Calculated properties

compound; space group; theory; result; observed
Na3 Ni1 O4; Pmn21, #31; r2SCAN; total magnetic moment per atom 0.62 μB/atom; -
Au1 Bi2 Ni1; P-3m1, #164; r2SCAN; enthalpy of formation -0.01 eV/atom; -
Mn1 O3 V1; P-1, #2; r2SCAN+U; "magnetization 0.00 T; energy change from FM to the most stable non-FM ordering -9 meV per magnetic atom"; -
F6 Yb1 Zr1; Fm-3m, #225; PBE0; enthalpy of formation -3.98 eV/atom; -
tolbachite (CuCl2); -; r2SCAN+rVV10; enthalpy of formation -0.80 eV/atom; formation enthalpy = -52.3 kcal/mol (298 K)
LiNiFeO3; C2/m; r2SCAN+U fit to orders; "magnon bandwidth W from a fit to the energies of magnetic configurations 146 meV; Curie–Weiss temperature ΘCW from exchange parameters fitted to magnetic orderings -383 K; magnon speed from a fit to the energies of magnetic configurations 26.2 km/s; MFA antiferromagnetic transition temperature T_N by energy-mapping analysis 661 K"; -
Cr1 Mn3 O8; P2/m, #10; r2SCAN+U; calculated lowest direct bandgap 0.64 eV; -
Au1 P1 Rb2; Cmcm, #63; r2SCAN+rVV10; total magnetic moment per atom 0.00 μB/atom; -
Li1 Na5 O6; R3m, #160; r2SCAN; calculated bandgap 2.03 eV; -
K9Pb; R-3; r2SCAN; "maximum local moment m_max 0.30 μ_B; magnetization 0.02 T; absolute value of the spin polarization at EF 1 %; energy change from FM to the most stable non-FM ordering 66 meV per magnetic atom"; -
Sc4OsSnBi2; P4/mmm; r2SCAN; cell volume per atom 22.6 A^3/atom; -
Cs4Ag2F13; P4/mmm; r2SCAN; "maximum local moment m_max 0.73 μ_B; magnetization 0.03 T; energy change from FM to the most stable non-FM ordering 0.0 meV per magnetic atom"; -
Ge2 Ni2 Sc1 V1; P-4m2, #115; r2SCAN; calculated bandgap 0.75 eV; -
SrPbLu2O6; R3; r2SCAN; cell volume per atom 14.4 A^3/atom; -
Hg3CoO2F6; R-3m; r2SCAN+rVV10; total magnetic moment per atom 0.01 μB/atom; -
ZnInTe2Br; I-42d; r2SCAN+rVV10; cell volume per atom 32.1 A^3/atom; -